{"formula": "orthorhombic SbB3N4", "sg": "No. 25", "xc": "GFN1-xTB (tight binding)", "lowest zone-center optical phonon frequency (negative if imaginary) [1/cm]": -128.1}